{"compound": "Si vacancy close to the interface of a Si₀.₅Ge₀.₅ epilayer pseudomorphically strained to Si(001)", "system": "2.0 Å into the Si from interface 1, at a site bonded to 4 Si", "method": "r2SCAN", "remark": "one site in one model; one charge is only metastable; a nearby site is lower; a lower state of another sort isn't counted; the same calculation in HSE06 missed its lab check", "transition level above valence band of Si0.5Ge0.5 (+2/+1) [eV]": -0.46, "transition level above valence band of Si0.5Ge0.5 (+1/0) [eV]": -0.34}